When the Y$_{\mathrm{Si}}$ defect in diamond cubic Si (charge 0, spin 1/2, about C1 symmetry, nucleus: Si with 4 Si at 2.36 to 2.37 Å, 3.07 Å from the atom with the most spin, mean of 2 alike) is calculated with PBEsol on HSE06 geometries (remark: sensitive to the k-mesh; the isotropic part lacks core polarization), the A$_{iso}$(²⁹Si) is -18.2 MHz and the ²⁹Si dipolar hyperfine coupling T (A∥ = a$_{iso}$ + 2T) is -0.79 MHz.